Calculated properties

Formula & Space group & Method & Remark & Result \\
\hline
Zr4RuCu3 & P4/mmm & r²SCAN & - & unscreened Drude plasma energy 3.93 eV; minimum unscreened plasma energy over polarizations 3.87 eV; position of the lowest plasmon resonance 13.49 eV; plasmonic quality factor −ε$_1$/ε$_2$ at 633 nm 0.41; solar absorptance of an opaque sample 40 %; visible light transmittance of a 10 nm film 32 % \\
Y$_3$AsS$_6$ & Cmc2$_1$ & r²SCAN & - & E(VB) − E(VB−1) 0.22 eV \\
LaRuBN & P4/nmm & r²SCAN & - & density of electronic states at ε$_F$ 0.43 per eV per atom \\
intermetallic Ca$_2$ZnGa$_3$ & Cm & r²SCAN & - & ε$_2$^inter(3 eV) 17; ε$_2$^inter(5 eV) 4.8 \\
strontium europium chloride (Sr$_3$EuCl$_8$) & I4/mmm & r2SCAN+rVV10 & - & electron density-of-states effective mass 0.69 mₑ; effective DOS N$_c$ (T = 300 K) 1.4e+19 cm⁻³; energy separation to the next conduction band of the same spin 0.07 eV; opposite-spin CB edge relative to the overall CB minimum 0.20 eV; hole DOS mass m$_{dh}$ 18 mₑ; valence band effective density of states N$_v$ at 300 K 1.9e+21 cm⁻³ \\
zirconium rhodium phosphide (Zr$_6$RhP$_2$) & P$\bar{6}$2m & r²SCAN & - & spectral width of the hyperbolic regime 0.00 eV; average interband ε₂ between 800 and 2500 nm 40 \\
Rb3Sc3CrTe8 & R-3m & r2SCAN+rVV10 & - & mean atomic volume 34.3 Å3/atom \\
intermetallic Pd$_2$Ag$_3$Au & P$\bar{3}$m1 & r²SCAN & - & minimum Pd–Au interatomic distance 2.81 Å; minimum Pd–Ag interatomic distance 2.83 Å \\
rubidium osmium fluoride (RbOsF$_6$) & R$\bar{3}$ & r²SCAN & - & energy separation to the next conduction band of the same spin 0.01 eV; splitting between the top valence band and the next same-spin band 0.00 eV \\
scandium osmium carbide (Sc$_3$OsC$_3$) & Cmcm & r²SCAN & - & average interband ε₂ between 800 and 2500 nm 22 \\
RbLa2Br6 & C2/m & HSE06 & - & calculated VBM–CBM gap 0.67 eV \\
intermetallic LaPdAuSn & P$\bar{3}$m1 & r²SCAN & metallic, and in good metals electrons carry most of the heat & bulk-to-shear modulus ratio 3.38; longitudinal wave velocity 3.47 km s⁻¹; v$_t$ 1.60 km s⁻¹; average speed of sound 1.80 km s⁻¹; Debye characteristic temperature 188 K; κ$_{min}$ 0.46 W/mK \\
intermetallic Zr$_6$NiBi$_2$ & P$\bar{6}$2m & r²SCAN & - & plasma frequency ω$_p$ 3.04 eV; root-mean-square Fermi velocity 3.27 ×10⁵ m/s; ρ$_0$ × λ 18.2 ×10⁻¹⁶ Ω m²; minimum plasma energy ħω_p 1.66 eV; Drude plasma energy (maximum over directions) 4.71 eV; resistivity scaling figure of merit ρλ for the best axis 7.71 ×10⁻¹⁶ Ω m² \\
rubidium strontium cadmium fluoride (Rb$_3$SrCd$_2$F$_9$) & P$\bar{3}$m1 & r²SCAN & - & hole effective mass in the ab plane 1.8 mₑ; hole effective mass along the c axis 1.9 mₑ \\
intermetallic Dy$_3$Pd$_2$Ga$_9$ & Immm & r²SCAN & - & distance between nearest gallium atoms 2.50 Å; minimum Pd–Ga interatomic distance 2.58 Å; minimum Dy–Pd interatomic distance 3.04 Å; minimum Dy–Ga interatomic distance 3.05 Å \\
lanthanum magnesium iridium oxide (La$_5$MgIr$_3$O$_{16}$) & P$\bar{1}$ & r²SCAN & - & average QTAIM charge of La 2.20 e; average QTAIM charge of Mg 1.76 e; average QTAIM charge of Ir 1.95 e; average QTAIM charge of O -1.16 e \\